[r²SCAN] ZnAu7 (space group I4/mmm): formation energy = -0.07 eV/atom
[r²SCAN] Ba4Sb2O9 (space group P63/m): formation energy = -2.48 eV/atom
[r²SCAN] Ti2AsTe (space group P-6m2): formation energy = -0.85 eV/atom
[HSE06+D3] barium sulfide (BaS) (space group Cmcm): formation energy = -2.34 eV/atom [experimental value: BaS (Fm-3m): formation enthalpy -460 kJ/mol (298 K)]
[r²SCAN] AlZnTl2LiS4 (space group C222): formation energy = -0.95 eV/atom
[r²SCAN] IrLaK3O6 (space group R-3c): formation energy = -1.86 eV/atom
[HSE] Mg2P2Se6 (space group R-3): formation energy = -0.72 eV/atom
[r²SCAN] Ga4CoCsSb2 (space group P4/mmm): formation energy = -0.23 eV/atom
[r2SCAN+U] Rh2Ni12O15 (space group C2/m): formation energy = -1.14 eV/atom
[r2SCAN+rVV10] AlSc2Sb3O12 (space group P21/c): formation energy = -2.52 eV/atom
[r²SCAN] Co8Mn3ReGe4 (space group Pm-3m): formation energy = -0.18 eV/atom
[r2SCAN+rVV10] AlHoTeO6 (space group P312): formation energy = -2.67 eV/atom
[r2SCAN+rVV10] ZrTl4S4 (space group P-1): formation energy = -0.95 eV/atom
[r²SCAN] GaPd6O8 (space group Fm-3m): formation energy = -0.78 eV/atom
[r²SCAN] TaIr3Y4O14 (space group R-3m): formation energy = -2.63 eV/atom
[r²SCAN] Re3Si (space group P42/n): formation energy = -0.11 eV/atom [experimental value: Re3Si (phase not stated): formation enthalpy -51.7 kJ/mol (298 K)]